Computed values

harmonic transition-state theory on rev-vdW-DF2 predicts that the reaction Ru(Me-amd)* + O* → Ru* + CH3NC(CH3)(O)NCH3* on Ru(0001) (Me-amd: N,N'-dimethylacetamidinate) (remark: this method missed its lab check on barriers; the saddle is only one stage's, and another may be higher; DFT didn't follow the whole path) has a 200 °C forward rate constant per site at unit coverages, log10(k/s⁻¹) of -13.2, a 300 °C forward rate constant per site at unit coverages, log10(k/s⁻¹) of -8.8, a 400 °C forward rate constant per site at unit coverages, log10(k/s⁻¹) of -5.7 and a common logarithm of the rate constant of the back reaction in s⁻¹ per site, at 300 °C and unit coverages of 1.0. harmonic transition-state theory on RPBE//rev-vdW-DF2 gives decomposition of surface-bound Mo(cyclo-CCHCHCHCH) to adsorbed Mo and adsorbed cyclo-CCHCHCHCH on molybdenum (110) (remark: the saddle has no imaginary mode on a rigid slab) a log10 of the rate constant of the forward reaction in s⁻¹ at 200 °C of 10.9, a log10 of the rate constant of the forward reaction in s⁻¹ at 300 °C of 11.1, a log10 of the rate constant of the forward reaction in s⁻¹ at 400 °C of 11.3 and a common logarithm of the rate constant of the back reaction in s⁻¹ per site, at 300 °C and unit coverages of 10.3. harmonic transition-state theory on r²SCAN+rVV10//rev-vdW-DF2 predicts that the reaction of adsorbed SiI with adsorbed H to form adsorbed HI and adsorbed Si on Si-terminated IrSi(011) (indexed with b < a < c) (remark: the same calculation in rev-vdW-DF2 missed its lab check on barriers; an adsorbate has partly split; no saddle, and the path may rise further) has a 200 °C forward rate constant per site at unit coverages, log10(k/s⁻¹) of -1.1, a 300 °C forward rate constant per site at unit coverages, log10(k/s⁻¹) of 1.6 and a 400 °C forward rate constant per site at unit coverages, log10(k/s⁻¹) of 3.5. harmonic transition-state theory on RPBE//rev-vdW-DF2 gives the surface reaction CHC* + O* ⟶ C2* + OH* on the Co(0001) slab a 200 °C forward rate constant per site at unit coverages, log10(k/s⁻¹) of -1.7, a 300 °C forward rate constant per site at unit coverages, log10(k/s⁻¹) of 0.9, a 400 °C forward rate constant per site at unit coverages, log10(k/s⁻¹) of 2.8 and a common logarithm of the rate constant of the back reaction in s⁻¹ per site, at 300 °C and unit coverages of 7.4. harmonic transition-state theory on RPBE//rev-vdW-DF2 gives SiH₃SiH₂* → SiH₃* + SiH₂* on the Sc/Si-terminated ScSi(010) surface (lattice parameters c < a < b) a log10 of the rate constant of the forward reaction in s⁻¹ at 200 °C of 4.2, a log10 of the rate constant of the forward reaction in s⁻¹ at 300 °C of 5.6 and a log10 of the rate constant of the forward reaction in s⁻¹ at 400 °C of 6.6. harmonic transition-state theory on r²SCAN+rVV10//rev-vdW-DF2 gives the reaction PH3* → PH2* + H* on Rh(211) (remark: the same calculation in rev-vdW-DF2 missed its lab check on barriers; the saddle is mainly another motion than the bond's breaking; the slab's lower magnetic state isn't used) a log10 of the rate constant of the forward reaction in s⁻¹ at 200 °C of 12.2, a log10 of the rate constant of the forward reaction in s⁻¹ at 300 °C of 12.2, a log10 of the rate constant of the forward reaction in s⁻¹ at 400 °C of 12.2, a common logarithm of the rate constant of the back reaction in s⁻¹ per site, at 300 °C and unit coverages of 2.8 and a log10 of the reaction probability per incident gas molecule at 300 °C of 0.0. harmonic transition-state theory on r²SCAN+rVV10//rev-vdW-DF2 gives the reaction Al(CH3CH(CH2)CH3)(acac)* → Al(acac)* + CH3CH(CH2)CH3* on Al-terminated θ-CuAl2(001) (acac: acetylacetonate) (remark: the same calculation in rev-vdW-DF2 missed its lab check on barriers) a log10 of the rate constant of the forward reaction in s⁻¹ at 200 °C of -1.5, a log10 of the rate constant of the forward reaction in s⁻¹ at 300 °C of 1.3 and a log10 of the rate constant of the forward reaction in s⁻¹ at 400 °C of 3.2. harmonic transition-state theory on r²SCAN+rVV10//rev-vdW-DF2 predicts that the Ta(NH)Cl₅*-to-Ta(HCl)NCl₄* step on an ε-TaN(101̄1) slab terminated by N atoms (remark: the same calculation in rev-vdW-DF2 missed its lab check on barriers; the path may rise further; only an estimate, as no saddle converged) has a log10 of the rate constant of the forward reaction in s⁻¹ at 200 °C of 3.5, a log10 of the rate constant of the forward reaction in s⁻¹ at 300 °C of 5.7, a log10 of the rate constant of the forward reaction in s⁻¹ at 400 °C of 7.3 and a log10 k_b(300 °C) in s⁻¹, backward reaction of 13.1. harmonic transition-state theory on r²SCAN+rVV10//rev-vdW-DF2 predicts that the elementary step WF₂* + * → WF* + F* on tetragonal WSi₂(112) with Si termination (remark: the same calculation in rev-vdW-DF2 missed its lab check on barriers) has a log10 of the rate constant of the forward reaction in s⁻¹ at 200 °C of 11.9, a log10 of the rate constant of the forward reaction in s⁻¹ at 300 °C of 12.0, a log10 of the rate constant of the forward reaction in s⁻¹ at 400 °C of 12.0 and a common logarithm of the rate constant of the back reaction in s⁻¹ per site, at 300 °C and unit coverages of -0.5. harmonic transition-state theory on r²SCAN+rVV10//rev-vdW-DF2 predicts that *AlCl₂F → *AlCl₂ + *F on the Al/Ni-terminated NiAl(110) facet (remark: the same calculation in rev-vdW-DF2 missed its lab check on barriers) has a log10 of the rate constant of the forward reaction in s⁻¹ at 200 °C of 5.3, a log10 of the rate constant of the forward reaction in s⁻¹ at 300 °C of 6.7, a log10 of the rate constant of the forward reaction in s⁻¹ at 400 °C of 7.7, a common logarithm of the rate constant of the back reaction in s⁻¹ per site, at 300 °C and unit coverages of 12.0 and a log10 of the reaction probability per incident gas molecule at 300 °C of 0.0. harmonic transition-state theory on RPBE//rev-vdW-DF2 gives the surface reaction RuCl₂(CO)₃(ads) + AlH₃(ads) → RuCl(CO)₃(ads) + AlH₃Cl(ads) on Al-terminated RuAl(100) (remark: no saddle, as the path falls straight to the products) a 200 °C forward rate constant per site at unit coverages, log10(k/s⁻¹) of 8.7, a 300 °C forward rate constant per site at unit coverages, log10(k/s⁻¹) of 9.4, a 400 °C forward rate constant per site at unit coverages, log10(k/s⁻¹) of 9.8 and a common logarithm of the rate constant of the back reaction in s⁻¹ per site, at 300 °C and unit coverages of 3.5. harmonic transition-state theory on rev-vdW-DF2 predicts that the reaction Ti(N(CH3)2)3(Cp)* + H* → Ti(N(CH3)2)3* + CpH* on Si-terminated C54-TiSi2(111) (remark: this method missed its lab check on barriers; the saddle is only one stage's, and another may be higher; DFT didn't follow the whole path) has a 200 °C forward rate constant per site at unit coverages, log10(k/s⁻¹) of -5.4, a 300 °C forward rate constant per site at unit coverages, log10(k/s⁻¹) of -1.9, a 400 °C forward rate constant per site at unit coverages, log10(k/s⁻¹) of 0.6 and a common logarithm of the rate constant of the back reaction in s⁻¹ per site, at 300 °C and unit coverages of -1.1. harmonic transition-state theory on r²SCAN+rVV10//rev-vdW-DF2 predicts that the surface reaction CH₂CHCH₂* + O* ⟶ CH₂CHCH* + OH* on the Ir(111) slab (remark: the same calculation in rev-vdW-DF2 missed its lab check on barriers; a lower path, on which other bonds change too, may exist) has a 200 °C forward rate constant per site at unit coverages, log10(k/s⁻¹) of -1.8, a 300 °C forward rate constant per site at unit coverages, log10(k/s⁻¹) of 0.7, a 400 °C forward rate constant per site at unit coverages, log10(k/s⁻¹) of 2.5 and a common logarithm of the rate constant of the back reaction in s⁻¹ per site, at 300 °C and unit coverages of 2.0. harmonic transition-state theory on optB88-vdW//rev-vdW-DF2 predicts that the reaction WCl6* + SiH3* → WCl5* + SiH3Cl* on W(110) (remark: the same calculation in rev-vdW-DF2 missed its lab check on barriers; close to its periodic image, so may depend on the cell's size; only an estimate, as no saddle converged; further bonds break past the saddle) has a 200 °C forward rate constant per site at unit coverages, log10(k/s⁻¹) of 8.3, a 300 °C forward rate constant per site at unit coverages, log10(k/s⁻¹) of 9.1, a 400 °C forward rate constant per site at unit coverages, log10(k/s⁻¹) of 9.7 and a common logarithm of the rate constant of the back reaction in s⁻¹ per site, at 300 °C and unit coverages of -16.0. harmonic transition-state theory on RPBE//rev-vdW-DF2 predicts that the reaction CH2C(C)NC* → CH2CC* + CN* on Co/Si-terminated CoSi(100) has a log10 of the rate constant of the forward reaction in s⁻¹ at 200 °C of 4.9, a log10 of the rate constant of the forward reaction in s⁻¹ at 300 °C of 6.6, a log10 of the rate constant of the forward reaction in s⁻¹ at 400 °C of 7.7 and a common logarithm of the rate constant of the back reaction in s⁻¹ per site, at 300 °C and unit coverages of 7.2. harmonic transition-state theory on RPBE//rev-vdW-DF2 gives the reaction Al(CH3CH(CH2)CH3)Cl2* → Al(CH3CH(CH2)CH3)Cl* + Cl* on Al/Ir-terminated IrAl(110) (remark: the saddle has no imaginary mode on a rigid slab) a log10 of the rate constant of the forward reaction in s⁻¹ at 200 °C of 10.1, a log10 of the rate constant of the forward reaction in s⁻¹ at 300 °C of 10.6, a log10 of the rate constant of the forward reaction in s⁻¹ at 400 °C of 10.9, a common logarithm of the rate constant of the back reaction in s⁻¹ per site, at 300 °C and unit coverages of 10.1 and a log10 of the reaction probability per incident gas molecule at 300 °C of -1.3. harmonic transition-state theory on optB88-vdW//rev-vdW-DF2 predicts that dissociation of adsorbed RhCl into adsorbed Rh and adsorbed Cl on Al/Rh-terminated RhAl(110) (remark: the same calculation in rev-vdW-DF2 missed its lab check on barriers) has a log10 of the rate constant of the forward reaction in s⁻¹ at 200 °C of 11.5, a log10 of the rate constant of the forward reaction in s⁻¹ at 300 °C of 11.7, a log10 of the rate constant of the forward reaction in s⁻¹ at 400 °C of 11.8 and a common logarithm of the rate constant of the back reaction in s⁻¹ per site, at 300 °C and unit coverages of 11.0. harmonic transition-state theory on optB88-vdW//rev-vdW-DF2 gives the formation of Mo(HF)(NH)F₅* from Mo(NH₂)F₆* on the Mo/N-terminated (001) surface of β-Mo₂N (remark: the same calculation in rev-vdW-DF2 missed its lab check on barriers; only an estimate, as no saddle converged) a log10 of the rate constant of the forward reaction in s⁻¹ at 200 °C of 0.9, a log10 of the rate constant of the forward reaction in s⁻¹ at 300 °C of 3.0 and a log10 of the rate constant of the forward reaction in s⁻¹ at 400 °C of 4.5. harmonic transition-state theory on RPBE//rev-vdW-DF2 predicts that the formation of RuF₄* and SiCl₃F* from RuF₅* and SiCl₃* on the Ru/Si-terminated (110) facet of CsCl-structured RuSi (remark: only an estimate, as no saddle converged; further bonds break past the saddle) has a 200 °C forward rate constant per site at unit coverages, log10(k/s⁻¹) of -9.1, a 300 °C forward rate constant per site at unit coverages, log10(k/s⁻¹) of -5.8, a 400 °C forward rate constant per site at unit coverages, log10(k/s⁻¹) of -3.5 and a common logarithm of the rate constant of the back reaction in s⁻¹ per site, at 300 °C and unit coverages of -3.5. harmonic transition-state theory on optB88-vdW//rev-vdW-DF2 predicts that the reaction Ti(CH3CH(CH3)O)(NH3)* → Ti(NH3)* + CH3CH(CH3)O* on N/Ti-terminated TiN(100) (remark: the same calculation in rev-vdW-DF2 missed its lab check on barriers) has a log10 of the rate constant of the forward reaction in s⁻¹ at 200 °C of -0.7, a log10 of the rate constant of the forward reaction in s⁻¹ at 300 °C of 1.9 and a log10 of the rate constant of the forward reaction in s⁻¹ at 400 °C of 3.7.